Calculated properties

r2SCAN predicts that Pt₃Ge [Imma] (remark: doubtful: the average over energy may be far from the value at the Fermi level itself, and can even change the other way) has a D(E) averaged from about 0.4 eV below to about 0.4 eV above EF of 0.307 states/eV per atom.
LDA predicts that ordered ZrS₁.₂Te₀.₈ [P3m1] has a D(E) averaged from about 0.4 eV below to about 0.4 eV above EF of 0.319 states/eV per atom.
SOGGA predicts that Pd₉CuSn₂ [P4/mmm] (+2% uniaxial strain along [110], other dimensions held) has a D(E) averaged from about 0.4 eV below to about 0.4 eV above EF of 0.842 states/eV per atom.
LDA predicts that Y₃Sc₂SiTe₅ [C2/m] (+0.8% biaxial strain in the (010) plane) has a D(E) averaged from about 0.4 eV below to about 0.4 eV above EF of 0.323 states/eV per atom.